In4Se3S [No. 156], +1% biaxial strain in the (0001) plane / PBE+D3(BJ) / a-axis lattice constant: 4.035 angstrom / lattice constant c: 16.50 angstrom / ρ_calc: 5.197 g/cm³ / ⟨dNN⟩: 2.639 angstrom / shortest Se–X distance (X in the first shell): 2.659 angstrom / longest Se bond length in the first coordination shell: 2.662 angstrom